Calculated properties

Crystal & Symmetry & System & Method & Remark & Result \\
\hline
CoCp(CO)2 adsorbed on amorphous HfO2 with 6.7 F per nm² & - & undissociated, 0.84 molecules/nm² & RPBE-D3//r2SCAN+rVV10 & not checked against measurements; one small patch, and a learned potential made the glass; the surface is metastable, as it has a lower form & energy of adsorption, negative when adsorption is favorable -0.98 eV \\
OsAl & Pm-3m & La substituting for Al (LaAl), Δμi ≤ 0 and vacancy E_f ≥ 0 as the only bounds on the rich limits, no limits from other compounds & r2SCAN & not checked against measurements & defect formation energy of dissolved La, Os-rich chemical potentials, bulk La reference 3.22 eV; defect formation energy of dissolved La, Al-rich chemical potentials, bulk La reference 4.10 eV \\
magnesium oxide (MgO) & Fm-3m & Sn substituting for Mg (SnMg), total spin moment of 1 μB in the +1 charge state and 0 μB in the 0 charge state & HISS & one charge is never the lowest (negative U); such barriers missed their lab check, and real ones can be far lower & Marcus-theory energy barrier to electron capture, initial charge +1 0.24 eV; Marcus barrier for hole capture in charge state 0 2.11 eV \\
amorphous In-Ga-Zn oxide (In:Ga:Zn = 3:2:1) & - & Ga atom (neighbours O at 1.81, 1.88 and 1.92 Å; H at 1.53 Å; nearest metal Zn at 2.75 Å; 1.53 Å from the defect) at an O vacancy with two H 2.1 and 4.1 Å away (charge +2; as one H on metal and a hydroxyl; the missing O was bonded to 1 In and 2 Ga; the metals nearest to the vacant site are Ga at 2.4 Å, In at 2.5 Å, Ga at 2.6 Å, In at 3.2 Å and In at 3.3 Å) & r2SCAN ΔSCF & not checked against measurements; a learned potential made the glass; without the cell's charged background, about 0.2 eV higher per unit of positive charge & Ga 2p core-level shift (CLS) from the mean Ga binding energy in the pristine film 0.09 eV \\
gaseous IrCp(CO)(N2) & - & name: carbonyl(cyclopentadienyl)(dinitrogen)iridium & binary-encounter-Bethe (BEB) theory on G0W0 levels//ωB97X-D3(BJ) & not checked against measurements & σ_max (total electron-impact ionization) 25.2 Å²; incident electron energy at maximum ionization cross section 76 eV \\
hydroxylated rutile SnO2 (110) surface with terminal and bridging OH densities of 4.7 and 4.7 nm⁻² respectively & - & reaction O-H* + Ga(NMe2)3 → O-Ga(NMe2)2* + HNMe2 (first ligand exchange), 1.29 nm² supercell & HSE06-D3(BJ)//r2SCAN+rVV10 & not checked against measurements; charge probably enters the slab's conduction band, so it's sensitive to the k-mesh and method; its electronic state is in doubt; sensitive to the slab's thickness & reactant adsorption energy (negative if bound) -1.15 eV \\
Ge(SiH3)(OH)F–SiH3 + H2O (aqueous Ge–Si cleavage, SiGe cluster model) & - & neat H₂O, 3 added explicit H₂O, direct route other than the lowest-lying one located, no intermediate adduct & r2SCAN-D4/SMD//B3LYP-D4 & this method missed its lab check; ωB97M-V's barriers for Ge and SiGe are far above those from measured etch rates & Gibbs energy of activation at 25 °C taken as the largest increase from the reactants or any preceding minimum 145.1 kJ mol⁻¹ \\
Cl-substituted H/4H-SiC(0001) (one H atop each outermost Si, 6.1 H per nm² replaced) & - & removal of one surface atom as CCl4(g), 0.98 nm² supercell & HSE06//r2SCAN+rVV10 & not checked against measurements; an upper bound; on the hexagonally stacked one of this polytype's two terraces & removal energy at the easiest site found, with any ligands taken from the surface 14.51 eV \\
2H-aluminum nitride & - & O–Sc complex (ON–ScAl), lowest formation energy configuration for each q & HSE06 & not checked against measurements & lowest principal value of the force dipole tensor at defect charge q = -1, Fermi level at the top of the valence band (positive when it dilates the crystal) 9.6 eV; P2 (principal elastic dipole components ordered P1 ≤ P2 ≤ P3, positive = expansive), q = -1, EF = E_VBM 19.1 eV; largest eigenvalue of the defect force-dipole tensor at charge -1, with the Fermi level at the valence band edge (positive when the defect expands the lattice) 21.1 eV \\
NbSi2 & P6222 & Re migration by the vacancy mechanism, on Nb's site, paired with a vacancy of Nb & RPBE on r2SCAN geometries & the same calculation in r2SCAN missed its lab check & activation energy of diffusion at a fixed vacancy concentration 4.67 eV \\
amorphous In-Zn oxide (In:Zn = 1:3) & - & O atom (bonded to 1 In and 3 Zn; 2.77 Å from the defect) at an O vacancy holding two H (charge 0; as two H on metals; the missing O was bonded to 1 In and 3 Zn; nearest metals In at 2.0 Å, Zn at 2.1 Å, Zn at 2.1 Å, Zn at 2.3 Å and In at 3.3 Å) & r2SCAN & such values missed their lab check; a learned potential made the glass & oxygen-17 quadrupolar coupling C_Q 4.73 MHz; ηQ 0.36 \\
orthorhombic lead zirconate & - & As substituting for O (AsO), at the 4e position, surrounded by 2 zirconium and 2 lead atoms averaging 2.33 Å away & HSE06 & the host's gap is unsure; not checked against measurements & trap level Et − Ev (+5/+4) 1.80 eV; trap depth Ec − Et (+5/+4) 2.12 eV \\
amorphous oxide of In and Zn in the atomic ratio 5:1 & - & Zn atom (bonded to 4 O at 1.92 to 2.07 Å), quenched, defect-free, sample ID 6 & r2SCAN with semicore states & such values missed their lab check; a learned potential made the glass & ⁶⁷Zn quadrupole coupling C_Q (eQV_zz/h) -23.5 MHz \\
a single Hf adatom at a close-packed step of Cu(100) & - & - & transition-state theory on RPBE with r2SCAN+rVV10's prefactor & the same calculation in r2SCAN+rVV10 missed its lab check on barriers; the adatom is metastable, as it's lower once it enters or rearranges the surface; the prefactor is assumed, and may be tenfold off & per-path rate constant for interlayer exchange down the step at 25 °C 4.5e+08 s⁻¹; per-path rate constant for interlayer exchange down the step at 100 °C 2.4e+09 s⁻¹; per-path rate constant for interlayer exchange down the step at 250 °C 1.6e+10 s⁻¹; per-path rate constant for interlayer exchange down the step at 400 °C 4.5e+10 s⁻¹ \\
Si2Cl6 adsorbed on Si-terminated IrSi(011) (axes b < a < c) precovered with 2.5 CH2CHCH2 per nm² & - & supercell area of 1.57 nm² & rev-vdW-DF2 & - & d_Cl–Si of the adsorbed species 2.05 Å; Si-Si bond length of the adsorbed species 2.34 Å \\
adsorbed CH3NH2 on Al-terminated NiAl(100) & - & - & RPBE//rev-vdW-DF2 & the same calculation in rev-vdW-DF2 missed its lab check on binding energies & harmonic Gibbs free energy of adsorption at 10 Pa and 200 °C 0.33 eV; harmonic Gibbs free energy of adsorption at 10 Pa and 300 °C 0.58 eV; harmonic Gibbs free energy of adsorption at 10 Pa and 400 °C 0.82 eV \\